Calculations on NiIrSi (F-43m) (pair: Ir Ni) with PET-OMATPES, in a cluster expansion on structures that the potential relaxed and DFT didn't yield a disordering temperature by a learned potential's cluster expansion of 1290 K, a temperature of full disorder by a learned potential's cluster expansion of 1410 K, a share of antisites at 1000 K by a learned potential's cluster expansion of 3.8 % and an ordering energy by a learned potential's cluster expansion of 55 meV per atom. Calculations on ZrTa2C3 (P-3m1) (pair: Ta Zr) with PET-MAD, in a cluster expansion on structures that the potential relaxed and DFT didn't yield a disordering temperature by a learned potential's cluster expansion of 480 K, a temperature of full disorder by a learned potential's cluster expansion of 500 K, a share of antisites at 1000 K by a learned potential's cluster expansion of 66.7 % and an ordering energy by a learned potential's cluster expansion of 15 meV per atom. With PET-OMATPES, in a cluster expansion on structures that the potential relaxed and DFT didn't, we obtain for MoNi4 (I4/m) a disordering temperature by a learned potential's cluster expansion of 1690 K, a temperature of full disorder by a learned potential's cluster expansion of 1720 K, a share of antisites at 1000 K by a learned potential's cluster expansion of 0.1 % and an ordering energy by a learned potential's cluster expansion of 100 meV per atom. With PET-OMATPES, in a cluster expansion on structures that the potential relaxed and DFT didn't, we obtain for L12 MnPd3 (Pm-3m) (pair: Mn Pd) a disordering temperature by a learned potential's cluster expansion of 1070 K, a temperature of full disorder by a learned potential's cluster expansion of 1090 K, a share of antisites at 1000 K by a learned potential's cluster expansion of 11.3 % and an ordering energy by a learned potential's cluster expansion of 71 meV per atom.